Computed values

Formula & Symmetry & System & Functional & Theoretical band-gap energy [eV] & experimental value \\
\hline
CoNiFeCu & Pmn2$_1$, #31 & 2 + 2 superlattice & LDA & 0.00 & - \\
Ca$_2$La$_2$Zn$_2$Al & R3m, #160 & 4 + 4 superlattice & HISS & 0.00 & - \\
Sr$_2$FeRuO$_6$ & Fm$\bar{3}$m, #225 & - & HSE06 & 1.46 & - \\
rutile TiO2 & P42/mnm & - & r²SCAN & 2.22 & band gap 3.0 eV (rutile) \\